Simulation summary

Compound, Symmetry, Case, Functional, Remark, Result
AgCuIn2Se4, I-4, -, optPBE-vdW, -, average volume per atom 27.6 Å3/atom
Nb2Si2TiZr, P4mm, -, PET-MAD-S 1.6 (machine-learned potential), -, average volume per atom 17.4 Å3/atom
AuSbSr2, Amm2, -, DFT-r2SCAN, -, wavenumber of the lowest-lying optical phonon at the Brillouin zone centre (negative if imaginary) 52.32 cm⁻¹
sodium arsenide (Na3As), Pm-3m, -, DFT-PBEsol, doubtful: the gap is so narrow that the bands may be inverted, directionally averaged hole effective mass (harmonic mean) 1.247 m0
Mg5SSe3Te2Zn, P1, -, DFT-r2SCAN, -, formation energy -1.25 eV per atom
LaOPZn, R-3m, -1.5% uniaxial deformation along [11-20], HSE03, -, average volume per atom 18.4 Å3/atom
Cs3NaSe, Pm-3m, -, PET-MAD-S 1.6 (machine-learned potential), -, average volume per atom 70.7 Å3/atom
AgGeP, R3m, fixed AuGeP cell, DFT-r2SCAN, without LO-TO splitting, top zone-centre optical mode 446 cm⁻¹
AsBeHSr, P3m1, -, DFT-r2SCAN, -, formation energy -0.86 eV per atom
WRh, P4/mmm, -, PET-OMat-S (machine-learned potential), -, Hill shear modulus 145.3 GPa; Young's modulus (Voigt–Reuss–Hill average) 372.8 GPa; elastic modulus C11 575.2 GPa; elastic modulus C12 98.98 GPa; elastic modulus C13 191.2 GPa; elastic modulus C33 465.6 GPa
La2PtRhP2, P-6m2, -, SevenNet-l3i5 (machine-learned potential), -, average volume per atom 21.1 Å3/atom
NaAuSe2, C2/m, -, DFT-HSE06, -, calculated Eg 0.00 eV
MnSnN2, I-42d, on the lattice of ZnSnN2, DFT-PBEsol, -, N(E) within ~0.2 eV of EF 0.301 states/eV per atom; spin polarization near EF 44.76 %; maximum atom-resolved spin moment 3.809 μ_B
Mg3Se4Zn, Amm2, -, PET-OMat-S (machine-learned potential), -, wavenumber of the lowest-lying optical phonon at the Brillouin zone centre (negative if imaginary) 51.04 cm⁻¹
Ir2MoTa, Cmmm, -, DFT-PBEsol, -, average volume per atom 15.1 Å3/atom
Al3AsGaP3, R3m, -, B3PW91, -, calculated Eg 2.61 eV